LDA gives Hf0.5Zr0.5O2 with the monoclinic P21/c structure, C incorporated on 3.12% of anion sites, O-site vacancies (3.12%) providing charge compensation (fully relaxed, single Hf16Zr16C2O60 SQS) (remark: not checked against measurements) a mean optical permittivity of 5.41.